Ga₂O₃ in the amorphous state, O atom (bonded to 3 Ga; 2.24 Å from the defect) at an O vacancy (charge +2; the missing O was bonded to 3 Ga; nearest metals Ga at 1.7 Å, Ga at 2.1 Å, Ga at 2.8 Å, Ga at 3.1 Å and Ga at 3.6 Å) | HSE06 on r2SCAN geometries (remark: such values missed their lab check; a learned potential made the glass; includes a lasting rearrangement of the glass; the sign means little, as η is near 1) | quadrupole coupling C_Q of ¹⁷O: -3.80 MHz
InGaZnO₄ in the amorphous state, O atom (bonded to 2 In and 2 Zn; 3.64 Å from the defect) at an O vacancy (charge +2; the missing O was bonded to 3 In; nearest metals In at 2.1 Å, In at 2.2 Å, In at 2.4 Å, Ga at 3.2 Å and In at 3.3 Å) | LAK on r2SCAN geometries (remark: such values missed their lab check; a learned potential made the glass) | quadrupole coupling C_Q of ¹⁷O: -2.00 MHz
amorphous Ga-Zn oxide (Ga:Zn = 5:1), O atom (bonded to 3 Ga; 3.00 Å from the defect) at an O vacancy (charge +2; the missing O was bonded to 3 Ga; nearest metals Ga at 2.0 Å, Ga at 2.1 Å, Ga at 2.7 Å, Ga at 2.7 Å and Zn at 3.2 Å) | r2SCAN (remark: such values missed their lab check; a learned potential made the glass) | quadrupole coupling C_Q of ¹⁷O: 4.85 MHz | field-gradient asymmetry η: 0.53
In-Ga-Zn oxide (amorphous, 1:4:1 metal atomic ratio), O atom (bonded to 3 Ga at 1.86 to 1.94 Å), pristine structure from quench run 8 | LAK on r2SCAN geometries (remark: such values missed their lab check; a learned potential made the glass) | quadrupole coupling C_Q of ¹⁷O: 5.03 MHz
amorphous Ga-Zn-O with Ga:Zn = 2:1, O atom (bonded to 1 Ga and 2 Zn at 1.78 to 1.95 Å), pristine structure from quench run 7 | LAK on r2SCAN geometries (remark: such values missed their lab check; a learned potential made the glass) | quadrupole coupling C_Q of ¹⁷O: 3.48 MHz
amorphous In2O3, O atom (bonded to 4 In; 3.00 Å from the defect) at an O vacancy holding one H (charge +1; as H on metal; the missing O was bonded to 4 In; nearest metals In at 2.0 Å, In at 2.4 Å, In at 2.5 Å, In at 2.6 Å and In at 3.4 Å) | HSE06 on r2SCAN geometries (remark: such values missed their lab check; a learned potential made the glass) | quadrupole coupling C_Q of ¹⁷O: -1.08 MHz
amorphous In-Ga-O with In:Ga = 1:1, O atom (bonded to 1 In and 2 Ga; 3.42 Å from the defect) at an O vacancy (charge +2; the missing O was bonded to 1 In and 2 Ga; nearest metals Ga at 2.2 Å, Ga at 2.3 Å, In at 2.5 Å, Ga at 2.8 Å and Ga at 3.6 Å) | HSE06 on r2SCAN geometries (remark: such values missed their lab check; a learned potential made the glass) | quadrupole coupling C_Q of ¹⁷O: 6.07 MHz
amorphous In-Zn-O with In:Zn = 2:1, O atom (bonded to 4 In; 3.04 Å from the defect) at an O vacancy (charge +2; the missing O was bonded to 4 In; nearest metals In at 2.1 Å, In at 2.3 Å, In at 2.5 Å, In at 2.6 Å and In at 3.3 Å) | LAK on r2SCAN geometries (remark: such values missed their lab check; a learned potential made the glass) | quadrupole coupling C_Q of ¹⁷O: 2.18 MHz